* Mg2VO4 (Cm), element: O: r2SCAN, initial state alone mean initial-state O 1s core-level binding energy 529.00 eV, maximum O 1s BE difference between sites (initial-state estimate) 1.44 eV